{"compound": "C on the O site near the a-SiO2/a-InGaZnO4 heterointerface (interface model 2)", "system": "depth in a-InGaZnO4 = 6.6 Å, relative to interface 1", "method": "HISS", "remark": "one site in one model; one charge is only metastable; includes a wider rearrangement of the stack; an unsure charge correction; the same calculation in HSE06 missed its lab check", "transition level above valence band of amorphous InGaZnO4 (+4/+3) [eV]": 4.93}